Task: estimate the r²SCAN+rVV10 result for MgBr2 (P-3m1).
Answer: density 3.85 g/cm³, energy above competing phases -929 meV/atom and cohesive energy 3.30 eV/atom
As measured, it has a density of 3.72 g/cm³ (trigonal) and a cohesive energy of 3.12 eV per atom (heats of formation).

Task: estimate the DFT (r2SCAN) result for h-zirconium ruthenium phosphide (P-62m, no. 189).
Answer: density 8.12 g/cm³, energy above competing phases 17 meV/atom, cohesive energy 6.33 eV/atom and states at Fermi level 0.76 per eV per atom

Q: What does DFT (r2SCAN) give for rhombohedral Lu₃Mg₂Sb₃O₁₄ (R-3m, no. 166)?
A: The density is 7.41 g/cm³, the energy above competing phases is 7 meV/atom and the cohesive energy is 5.57 eV/atom.

Q: What does DFT (r2SCAN) give for hexagonal HfRh₃B₄ (P6₃/m, no. 176)?
A: The density is 10.31 g/cm³, the energy above competing phases is 90 meV/atom, the cohesive energy is 6.52 eV/atom and the states at Fermi level is 0.26 per eV per atom.

Q: What does DFT (r2SCAN) give for monoclinic SbPO₄ (antimony phosphate) (P2₁/m, no. 11)?
A: The density is 4.29 g/cm³, the energy above competing phases is -71 meV/atom and the cohesive energy is 4.91 eV/atom.
Measurements on it find a density of 4.45 g/cm³ (X-ray density).

Q: What does DFT (r2SCAN) give for orthorhombic Sc₃Ni₅ (Cmmm, no. 65)?
A: The density is 6.34 g/cm³, the energy above competing phases is 122 meV/atom, the cohesive energy is 4.78 eV/atom and the states at Fermi level is 0.52 per eV per atom.

Task: estimate the r²SCAN+rVV10 result for rhombohedral Ca₃Sn₄Se₇ (R3, no. 146).
Answer: density 5.09 g/cm³, energy above competing phases 55 meV/atom and cohesive energy 4.04 eV/atom

Task: estimate the vdW-DF-cx result for monoclinic Cd(BF₄)I (C2, no. 5).
Answer: density 3.87 g/cm³

Q: What does DFT-PBE give for antiperovskite Ni₃CdN?
A: The density is 8.76 g/cm³, the energy above competing phases is -47 meV/atom, the cohesive energy is 4.12 eV/atom and the states at Fermi level is 0.60 per eV per atom.

Task: estimate the DFT (r2SCAN) result for orthorhombic Na₃VO₄ (sodium orthovanadate) (Pnma, no. 62) (no spin).
Answer: density 3.10 g/cm³ and cohesive energy 4.73 eV/atom
In the lab, Na3VO4 (cubic) shows a density of 2.722 g/cm³.

Q: What does DFT (r2SCAN) give for orthorhombic Ba₄Pd₃As₃ (Amm2, no. 38)?
A: The density is 6.39 g/cm³, the cohesive energy is 3.96 eV/atom and the states at Fermi level is 0.322 per eV per atom.

Task: estimate the DFT-PBEsol result for hexagonal TiP (titanium phosphide) (P6₃/mmc, no. 194).
Answer: density 4.37 g/cm³ and states at Fermi level 0.36 per eV per atom
Experiment gives TiP (P63/mmc) a density of 4.08 g/cm³ (hexagonal, 298 K).

Task: estimate the DFT (r2SCAN) result for orthorhombic CsNO₂ (cesium nitrite) (Cmcm, no. 63).
Answer: density 3.57 g/cm³, energy above competing phases 14 meV/atom and cohesive energy 3.76 eV/atom
Experimentally, CsNO2 (cubic, Pm-3m) has a density of 3.5 g/cm³.

Task: estimate the DFT (r2SCAN) result for RbIrGe (Cmcm).
Answer: density 5.79 g/cm³, energy above competing phases -112 meV/atom, cohesive energy 4.25 eV/atom and states at Fermi level 0.26 per eV per atom

Q: What does DFT (r2SCAN) give for Rh3Ge7 (Im-3m)?
A: The density is 8.30 g/cm³, the energy above competing phases is 76 meV/atom, the cohesive energy is 4.61 eV/atom and the states at Fermi level is 0.24 per eV per atom.

Q: What does DFT (r2SCAN) give for PrRh3Ge7 (P4bm)?
A: The density is 8.16 g/cm³, the energy above competing phases is 116 meV/atom and the states at Fermi level is 0.36 per eV per atom.

Q: What does DFT (r2SCAN) give for tetragonal LuPtTe (P4/nmm, no. 129)?
A: The density is 11.67 g/cm³, the energy above competing phases is 202 meV/atom, the cohesive energy is 5.25 eV/atom and the states at Fermi level is 0.30 per eV per atom.

Q: What does DFT (r2SCAN) give for AcPt2Pb2 (P21/m)?
A: The density is 13.51 g/cm³, the energy above competing phases is 8 meV/atom, the cohesive energy is 4.82 eV/atom and the states at Fermi level is 0.57 per eV per atom.

Q: What does r²SCAN+rVV10 give for hexagonal RbAs₄O₆I (P6/mmm, no. 191)?
A: The density is 4.53 g/cm³, the energy above competing phases is -47 meV/atom and the cohesive energy is 4.05 eV/atom.

Task: estimate the BEEF-vdW result for tetragonal Pd₆As₂P (I4/mmm, no. 139).
Answer: density 9.14 g/cm³ and states at Fermi level 0.54 per eV per atom

Task: estimate the DFT (r2SCAN) result for Zn2Sb2O7 (Fd-3m).
Answer: density 6.34 g/cm³, energy above competing phases 139 meV/atom and cohesive energy 4.01 eV/atom

Q: What does DFT (r2SCAN) give for Rb2MoO4 (C2/m)?
A: The density is 3.88 g/cm³, the energy above competing phases is -152 meV/atom and the cohesive energy is 4.92 eV/atom.
Experiment gives Rb2MoO4 (C2/m) a density of 3.85 g/cm³.

Task: estimate the r²SCAN+rVV10 result for trigonal BaGaGeH (P3m1, no. 156).
Answer: density 5.57 g/cm³ and cohesive energy 3.55 eV/atom

Q: What does DFT (r2SCAN) give for tetragonal PaAsO (P4/nmm, no. 129)?
A: The density is 10.33 g/cm³, the energy above competing phases is 10 meV/atom, the cohesive energy is 6.42 eV/atom and the states at Fermi level is 0.22 per eV per atom.